Computed values

Calculations on the H interstitial in luzonite-type In$_{0.75}$Ga$_{0.25}$As (space group P$\bar{4}$3m, No. 215) (in the growth that favours it most) with r2SCAN+rVV10 with HSE06 band edges yield a formation energy E$_f$ of the defect with charge +1 for a Fermi level at the top of the valence band of 1.26 eV, a formation energy E$_f$ of the defect with charge 0 for a Fermi level at the top of the valence band of 1.84 eV and a formation energy E$_f$ of the defect with charge -1 for a Fermi level at the top of the valence band of 2.80 eV. Calculations on C incorporated on the O sublattice in gurimite (Ba$_3$V$_2$O$_8$) (site 6c at 0 0 0.33, in the growth that favours it most) with r2SCAN with HSE06 band edges yield a formation energy E$_f$ of the defect with charge +3 for a Fermi level at the top of the valence band of -4.96 eV, a formation energy E$_f$ of the defect with charge +1 for a Fermi level at the top of the valence band of 0.36 eV, a formation energy E$_f$ of the defect with charge 0 for a Fermi level at the top of the valence band of 3.87 eV, a formation energy E$_f$ of the defect with charge -1 for a Fermi level at the top of the valence band of 7.36 eV and a formation energy E$_f$ of the defect with charge -2 for a Fermi level at the top of the valence band of 11.30 eV. Calculations on a Sr-site vacancy in SrBi$_2$Nb$_2$O$_9$ (space group Cmc2$_1$, No. 36) (in the growth that favours it most) with r2SCAN with HSE06 band edges (remark: further charges may be stable) yield a formation energy E$_f$ of the defect with charge +4 for a Fermi level at the top of the valence band of 1.27 eV, a formation energy E$_f$ of the defect with charge +3 for a Fermi level at the top of the valence band of 0.85 eV, a formation energy E$_f$ of the defect with charge +2 for a Fermi level at the top of the valence band of 1.47 eV, a formation energy E$_f$ of the defect with charge +1 for a Fermi level at the top of the valence band of 2.44 eV, a formation energy E$_f$ of the defect with charge 0 for a Fermi level at the top of the valence band of 3.64 eV and a formation energy E$_f$ of the defect with charge -2 for a Fermi level at the top of the valence band of 4.99 eV. Calculations on a BaFeN$_2$(010) slab (space group Cmce, No. 64) (Fe-terminated, with 2 N beneath) with r2SCAN yield a mean tensile surface stress (τ$_{11}$ + τ$_{22}$)/2 of -0.3 N/m. With HSE06, we obtain for the complex formed by Y incorporated on the Hf sublattice and C incorporated on the O sublattice in monoclinic HfO$_2$ a (3+/2+) level relative to the valence band maximum of 2.61 eV, a (3+/2+) level's depth below the conduction band minimum of 3.08 eV, a (2+/0) level relative to the valence band maximum of 3.12 eV, a (2+/0) level's depth below the conduction band minimum of 2.57 eV, a (0/2-) level relative to the valence band maximum of 3.38 eV and a (0/2-) level's depth below the conduction band minimum of 2.31 eV. With r2SCAN, we obtain for the (10-10) surface of TiCrP (space group P-62m) (ending in Ti over P) an E$_{vac}$ − E$_F$ of 4.1 eV. With r2SCAN, we obtain for a NbPd$_2$(110) slab (space group Immm, No. 71) (NbPd$_2$-terminated, with NbPd$_2$ beneath) a mean tensile surface stress (τ$_{11}$ + τ$_{22}$)/2 of 2.1 N/m. With r2SCAN, we obtain for a random substitutional alloy of AgIn$_{0.267}$Ga$_{0.733}$O$_2$ (space group R$\bar{3}$m, No. 166) a ΔE$_{mix}$ of 17.4 meV/atom, an alloy interaction parameter of 0.357 eV per shared site, a density ρ of 7.27 g cm⁻³ and a volume expansion relative to Vegard's rule of -0.1 %. With r2SCAN, we obtain for a Ta$_4$Rh$_5$(301) slab (space group I4/mmm, No. 139) (Ta-terminated, with Ta$_2$Rh$_5$ beneath) a Δz of surface Ta (positive away from the slab center) of 0.08 Å. Calculations on Pr incorporated on the Pb sublattice in PbAs$_2$O$_6$ (space group P$\bar{3}$1m, No. 162) with r2SCAN with HSE06 band edges yield a N$_{unpaired}$ (excluding 4f, q = +1) of 0.00, a N$_{unpaired}$ (excluding 4f, q = 0) of 1 and a N$_{unpaired}$ (excluding 4f, q = -1) of 0.00. With r2SCAN, we obtain for migration of the Br interstitial in ordered crystalline InGaZnO$_4$ (q = -1) (remark: r2SCAN's barrier changed by -0.40 eV from the smaller supercell to the larger, so it may not be converged in the cell's size; In r2SCAN another form that isn't compact lies up to 0.2 eV below the one that the barrier counts from) a migration barrier along [0 1 0] of 1.12 eV, a (0 0 1) in-plane migration barrier (upper bound) of 1.33 eV and an upper bound on the 3D migration barrier of 3.47 eV. Calculations on Ni incorporated on the Si sublattice in 21R-SiC (site 3a at 0 0 0.24) with r2SCAN with HSE06 band edges yield an unpaired-electron count n$_{unp}$ at a net charge of +2 of 0.00, an unpaired-electron count n$_{unp}$ at a net charge of +1 of 1, an unpaired-electron count n$_{unp}$ at a net charge of 0 of 2, an unpaired-electron count n$_{unp}$ at a net charge of -1 of 3 and an unpaired-electron count n$_{unp}$ at a net charge of -2 of 2. Calculations on N on the Al site in AlN (space group P4$_2$/mnm, No. 136) with r2SCAN with HSE06 band edges yield an unpaired-electron count n$_{unp}$ at a net charge of +2 of 0.00, an unpaired-electron count n$_{unp}$ at a net charge of +1 of 1, an unpaired-electron count n$_{unp}$ at a net charge of 0 of 0.00, an unpaired-electron count n$_{unp}$ at a net charge of -1 of 1, an unpaired-electron count n$_{unp}$ at a net charge of -2 of 0.00 and an unpaired-electron count n$_{unp}$ at a net charge of -3 of 1. With r2SCAN, we obtain for a Sc$_3$IrO(001) slab (space group Cmcm, No. 63) (ScIr-terminated, with Sc beneath and, on the other side, Sc-terminated, with O beneath) a mean surface excess energy per unit area of 1.66 J m⁻² and an azimuthally averaged mean surface stress (tensile > 0) of 1.2 N/m. Calculations on an ordered Ba$_{0.5}$Sr$_{0.5}$AgSeF(100) slab (space group P4mm, No. 99) (BaAgSeF-terminated, with SrAgSeF beneath and, on the other side, SrAgSeF-terminated, with BaAgSeF beneath) with r2SCAN yield a mean surface excess energy per unit area of 0.69 J m⁻², an occupied surface-state energy referenced to the valence band top of 0.50 eV and an azimuthally averaged mean surface stress (tensile > 0) of -0.2 N/m. With r2SCAN with HSE06 band edges, we obtain for La on the Sc site in BaLa$_2$Sc$_2$O$_7$ (space group P4$_2$/mnm, No. 136) (in the growth that favours it most) a formation energy E$_f$ of the defect with charge +2 for a Fermi level at the top of the valence band of 0.72 eV, a formation energy E$_f$ of the defect with charge +1 for a Fermi level at the top of the valence band of 0.74 eV and a formation energy E$_f$ of the defect with charge 0 for a Fermi level at the top of the valence band of 1.49 eV.